First-principles data

## In$_3$GaSe$_3$S (space group Cm), 2D sheet, 1-layer
HSEsol results
remark: doubtful
VBM depth below vacuum: 6.51 eV

## BiSbTe$_3$ (space group P2$_1$/m), 2D sheet, 1-layer
HSE06@PBE results
VBM depth below vacuum: 5.29 eV

## PbSn3O4 (space group Amm2), sheet, 2 layers
DFT (LDA) results
remark: doubtful
VBM depth below vacuum: 4.98 eV

## GeSb$_2$Se$_2$Te$_2$ (space group R3m), 2D sheet, 2-layer slab
DFT-r2SCAN results
remark: doubtful
VBM depth below vacuum: 4.68 eV

## (010)-oriented InGaAlP$_3$ surface (space group Cm), 8.0-Å-thick slab
DFT-PBE results
VBM depth below vacuum: 5.47 eV

## (11$\bar{2}$0)-oriented Ga$_3$AlSb$_4$ surface (space group P3m1), 4.3-Å-thick slab
DFT-PBEsol results
VBM depth below vacuum: 5.19 eV

## (001)-oriented diamond-cubic germanium surface (space group Fd$\bar{3}$m), slab thickness 8.6 Å, H-passivated
DFT-HSE06 results
VBM depth below vacuum: 5.23 eV

## (11$\bar{2}$0)-oriented KYS$_2$ surface (space group R$\bar{3}$m), 8.1-Å-thick slab
DFT-r2SCAN results
VBM depth below vacuum: 4.90 eV

## (11$\bar{2}$0)-oriented SnGe$_3$ surface (space group R3m), slab thickness 8.5 Å, H-passivated
DFT (LDA) results
VBM depth below vacuum: 4.54 eV

## MnZnF2Cl2 (space group Cmmm), (100) surface, 6.8 Å film
DFT-PBEsol results
VBM depth below vacuum: 6.27 eV

## wurtzite AlN (space group P63mc), (11-20) surface, 7.8 Å film
HSE03 results
VBM depth below vacuum: 6.33 eV
lab value: AlN (P63mc): ionisation energy = 9.5 eV (air-exposed epitaxial film, unchanged after sputter and anneal, synchrotron ARUPS)

## (010)-oriented MgCd$_3$O$_4$ surface (space group Amm2), 13.0-Å-thick slab
PBE+D3(BJ) results
VBM depth below vacuum: 5.53 eV